A Be<sub>B</sub> center in AlAg<sub>2</sub>BS<sub>4</sub> (space group No. 82) (under the most favorable growth conditions for the defect) was studied in r²SCAN with HSE06 band edges, where its formation energy with Fermi level at valence band top (charge 0) equals 1.12 eV and its formation energy with Fermi level at valence band top (charge -1) equals 1.30 eV.